DFT results

We ran PBEsol on rescaled r2SCAN geometries on an unsupported 0.61-nm-thick nanosheet with (111) faces, made of CoSi$_2$ [Fm$\bar{3}$m] (6 atomic layers, Si termination top and bottom, bulk-truncated d$_{12}$(Si–Co) = 0.77 Å, ordered H adatoms (8.2 nm⁻²) on the top face only) and found that its density of states at the Fermi energy per conductor atom is 0.215 states/(eV atom).
When randomly distributed Al_Lu substitutional defects in Al$_3$Lu [Pm$\bar{3}$m] (5.8 defects per 100 lattice sites, i.e. 23% of the Lu sublattice) is calculated with PBEsol, the electronic density of states at the Fermi energy, N(E$_F$) is 0.37 states/(eV atom).